a-InGaZnO (In:Ga:Zn = 1:3:2), Ga atom (bonded to 4 O; 3.58 Å from the defect) at an O vacancy holding one H (charge +1; as H on metal; the missing O was bonded to 1 In, 1 Ga and 2 Zn; nearest metals Ga at 1.7 Å, Zn at 2.1 Å, Zn at 2.3 Å, In at 2.8 Å and Ga at 3.5 Å) / HSE06 on r²SCAN geometries (remark: such values missed their lab check; a learned potential made the glass) / quadrupole coupling C_Q of ⁷¹Ga: 8.6 MHz
Pca2₁ Hf0.5Zr0.5O2 with 18.8% Al on cation sites, compensated by vacancies on 4.69% of O sites, fully relaxed Hf13Zr13Al6O61 supercell, one special quasi-random structure / DFT-r2SCAN (remark: not checked against measurements) / Hill bulk modulus: 164 GPa / Hill shear modulus: 87 GPa
two-step (AB) thermal ALD of Mo on single-crystal Mo(321), A = MoCl5, B = O2, doses: 10 Pa for 2 s then 100 Pa for 10 s, with 5 s purges / a mean-field microkinetic model on rev-vdW-DF2 (worse than guessing on published processes) (remark: this model missed its lab check; every site acts as a step edge in the model; saturation is unsure, as dense layers rebuild the surface; no growth of Mo, with solid MoO2 favoured; that may be false, as this functional puts deposition too far uphill) / net Mo growth per cycle (100 °C): 0.00 atoms/nm² / net Mo growth per cycle (200 °C): 0.00 atoms/nm² / net Mo growth per cycle (300 °C): 0.00 atoms/nm² / net Mo growth per cycle (400 °C): 0.00 atoms/nm²
gaseous Mo(PhEt)2, name: bis(ethylbenzene)molybdenum / ωB97X-D3(BJ) / shortest Mo-C distance (center to ligand): 2.257 Å / longest Mo-C distance (center to ligand): 2.264 Å / PhEt-Mo-PhEt angle: 180 degrees
hydroxylated monoclinic HfO2(-111) slab carrying 2.3 terminal OH groups, 2.3 bridging OH groups and 2.3 H2O molecules per square nanometer, band of the wag of OH2 bonded to Hf (mixed with the rock of OH2 bonded to Hf; the higher in wavenumber of 2 such; 3 modes per cell), 1.3 nm² per periodic cell / r²SCAN+rVV10 / share of the named motion in the band: 48 %
a-SiCN:H with 39 at.% H (modeled as Si36N22C28H54), reaction Si-CH3 + NH3 → Si-NH2 + CH4 of one molecule with one Si-CH3 bond, at a typical Si–C linkage of 1.87 Å, target Si bonded to 2 N and 2 C, leaving C to 3 H and 1 Si, with Si–C–X angles of 107°, 111° and 115° / transition-state theory on r²SCAN+rVV10 (remark: not checked against measurements; the glass is a bond-switching model; other bonds change too; may be several orders of magnitude too high; includes the molecule's move from another atom, where it may react more easily; no tunnelling or back reaction) / log10 of the rate constant in s⁻¹ (once the molecule is beside the bond, 25 °C): -6.7
O interstitial near the amorphous Al2O3/amorphous InGaZnO4 interface, 1.5 Å inside a-InGaZnO4 from interface 1, coordinated by 1 O (q = +2) or by 1 Al and 1 Ga (q = -2) / DFT-r2SCAN (remark: one site in one model; a metastable level in HSE06; the glass itself may hold the carrier; includes a wider rearrangement of the stack; not converged with the cell's size; the same calculation in HSE06 missed its lab check) / transition level above valence band of amorphous InGaZnO4 (+1/0): 0.82 eV
gaseous SbH2(SiMe3), name: dihydrido(trimethylsilyl)antimony / r²SCAN-D4//ωB97X-D3(BJ) (remark: not checked against measurements; the ion is at best metastable) / adiabatic electron affinity: -0.33 eV / anion vertical detachment energy: 1.01 eV
gas-phase EI fragmentation GeH2(GeH3) + e⁻ → [GeH(GeH3)]⁺ + H + 2e⁻ / B2GP-PLYP-D3(BJ)//ωB97X-D3(BJ) (remark: not checked against measurements) / thermochemical threshold energy at 0 K: 10.58 eV
gas-phase DEA reaction RuH2F2 + e⁻ → RuH2F⁻ + F / B2GP-PLYP-D3(BJ)//ωB97X-D3(BJ) (remark: not checked against measurements) / thermochemical threshold energy at 0 K: 2.69 eV
CH3CH* → CH3C* + H* on W(110) / RPBE//rev-vdW-DF2 (remark: not checked against measurements) / reaction energy (each species adsorbed separately): -1.07 eV
amorphous In-Ga-Zn oxide (In:Ga:Zn = 2:1:3), In atom (neighbours O at 2.05, 2.13, 2.20 and 2.20 Å; nearest metal Zn at 3.18 Å; 3.45 Å from the defect) with the most spin in its sphere at an O vacancy holding one H (charge 0; as H on metal; the missing O was bonded to 2 In and 1 Zn; nearest metals Zn at 1.8 Å, In at 2.1 Å, In at 2.3 Å, In at 3.4 Å and Zn at 3.4 Å) / DFT-r2SCAN (remark: a learned potential made the glass; it may ionize in a larger cell; this form is never the stable one in HSE06) / net s spin on the atom (in its PAW sphere): 0.054 electrons / net p spin on the atom (in its PAW sphere): 0.051 electrons / net d spin on the atom (in its PAW sphere): 0.012 electrons
uncovered Pt(111) compared with a SiOCH surrogate, methylated amorphous SiO2 carrying 2.8 Si-bound CH3 and 1.4 OH per nm², initial uptake of tricarbonyl(trimethylenemethane)ruthenium after the inhibitor bis(dimethylamino)dimethylsilane (100 Pa; a layer with a one-molecule gap in each cell wherever it stays, which leaves SiOCH with none), under 10 Pa of precursor / transition-state theory on r²SCAN+rVV10 (no better than guessing on published processes) (remark: this method missed its lab check on sticking probabilities; first steps on ideal surfaces, not a film's selectivity; one patch of a glass that a learned potential made; the slab may have a lower form; this approach missed its lab check on selectivity; uptake on Pt(111) may be too high; uptake on SiOCH may be too low) / log10 of the uptake rate on Pt(111) over that on SiOCH (150 °C): 11.0
CHNH* → HCN* + H* on Ni(111) / rev-vdW-DF2 (remark: not checked against measurements) / reaction energy (each species adsorbed separately): -0.24 eV
a-InGaZnO (In:Ga:Zn = 1:1:2), Zn atom (neighbours O at 1.99, 2.08, 2.13 and 2.23 Å; H at 1.74 Å; nearest metal In at 3.02 Å; 1.74 Å from the defect) at an O vacancy holding one H (charge 0; as H on metal; the missing O was bonded to 1 In and 3 Zn; nearest metals Zn at 1.7 Å, In at 1.9 Å, Zn at 2.1 Å, Zn at 2.6 Å and Zn at 3.5 Å) / LAK on r²SCAN geometries (remark: a learned potential made the glass; it may ionize in a larger cell; this form is never the stable one in HSE06) / net s spin on the atom (in its PAW sphere): 0.016 electrons / net p spin on the atom (in its PAW sphere): 0.013 electrons / net d spin on the atom (in its PAW sphere): 0.005 electrons
atomic N adsorbed on TiN(111), with a full layer of O in the places of the next N, and H on one O in three, surface coverage 1.08 /nm² / r²SCAN+rVV10 (remark: not checked against measurements; an idealized termination; a bond of the surface opens) / adsorption energy (negative if bound): -5.29 eV / adsorption energy (against half a free N2 molecule): -0.49 eV
the gas-phase reaction MoOF4 + B(OH)(OSiH3)2 → Mo(OB(OSiH3)2)(OH)F4, second reactant: a molecular model of boron's hydroxyl; surface modeled: silica / transition-state theory with Eckart tunneling on ωB97M-V//ωB97X-D3(BJ) (ωB97X-V for some structures) (remark: not checked against measurements) / log10 of the rate constant in cm³ molecule⁻¹ s⁻¹ (100 °C, high-pressure limit): -31.2 / log10 of the rate constant in cm³ molecule⁻¹ s⁻¹ (200 °C, high-pressure limit): -28.0 / log10 of the rate constant in cm³ molecule⁻¹ s⁻¹ (300 °C, high-pressure limit): -25.8 / log10 of the rate constant in cm³ molecule⁻¹ s⁻¹ (400 °C, high-pressure limit): -24.2
the reaction tmm* + O* → CH2C(CH)CH2* + OH* on Ru(10-11), tmm: trimethylenemethane / rev-vdW-DF2 / C-H distance in the transition state (breaking bond): 1.49 Å / H-O distance in the transition state (forming bond): 1.28 Å / magnitude of the transition state's imaginary frequency (rigid slab): 1631 cm-1 / net Bader charge on the adsorbate in the transition state: -1.21 e / zero-point correction to the forward barrier: -0.14 eV
N dangling bond (backed by two Si) near the interface of nitrided SiO2 on Si0.75Ge0.25(110) strained to Si, at a depth of 0.2 Å in the Si0.75Ge0.25 from interface 2 / TASK (remark: one site in one model; the defect moves or rebonds away from this site; the same calculation in HSE06 failed its lab check on Si and SiC) / transition level above valence band of Si0.75Ge0.25 (+1/0): 0.18 eV
Co(0001) (clean surface), MoO2Cl2 adsorbed on a full inhibitor layer of acetic acid (bound by AcOH → C2H3O2* + ½ H2; 6.8 per nm²), less one molecule per cell,, in-plane cell area 1.47 nm² / optB88-vdW//r²SCAN+rVV10 (remark: not checked against measurements; the inhibitors move aside, over an unknown barrier) / molecular adsorption energy (negative if bound): -1.38 eV
Ir (iridium) (space group Fm-3m), (7 -1 1)-oriented surface, vicinal to (100), no surface reconstruction / LDA on rescaled PBEsol geometries (remark: not checked against measurements) / surface energy: 3.52 J/m²
non-crystalline Ga-Zn oxide of metal composition Ga:Zn = 5:1, Ga atom (bonded to 4 O at 1.82 to 1.86 Å) (the 2nd highest in coupling of 3 such), defect-free, melt-quenched sample 1 / LAK on r²SCAN geometries (remark: such values missed their lab check; a learned potential made the glass) / quadrupole coupling C_Q of ⁷¹Ga: 7.6 MHz
Al3Ni5 (space group Cmmm), a < b setting / r²SCAN + Boltzmann transport (remark: this method missed its lab check) / phonon-limited resistivity at 673 K (along a): 27.1 μΩ cm / phonon-limited resistivity at 673 K (along b): 45.4 μΩ cm / phonon-limited resistivity at 673 K (along c): 27.1 μΩ cm / phonon-limited resistivity at 673 K (averaged over directions): 31.3 μΩ cm
amorphous In-Ga-Zn oxide (In:Ga:Zn = 4:2:3), In atom (bonded to 5 O at 2.09 to 2.25 Å), defect-free, quenched sample 6 / DFT-r2SCAN (remark: such values missed their lab check, which had only other elements; a learned potential made the glass) / quadrupole coupling C_Q of ¹¹⁵In: -170 MHz / field-gradient asymmetry η: 0.62